Computed values

Cs2LiCeI6 (space group Fm-3m) was studied in r2SCAN+U, where its sizes of spin moments (with spin-orbit coupling, Ce) equals 1.02 μB and its net spin moment (with spin-orbit coupling) equals 0.99 μB per formula unit.

tetragonal BiPaV2O8 (space group I-4m2) was studied in r2SCAN, where its sizes of spin moments (with spin-orbit coupling, Pa) equals 0.19 μB and its net spin moment (with spin-orbit coupling) equals 1.95 μB per formula unit.

Within r2SCAN, monoclinic Mn2PtAu4 (space group C2/m) is found to have a sizes of spin moments (with spin-orbit coupling, Mn) of 4.19 μB, a sizes of spin moments (with spin-orbit coupling, Pt) of 0.14 μB and a net spin moment (with spin-orbit coupling) of 8.69 μB per formula unit.

monoclinic CrNb2Te4 (space group C2/m) was studied in r2SCAN, where its sizes of spin moments (with spin-orbit coupling, Cr) equals 3.52 μB.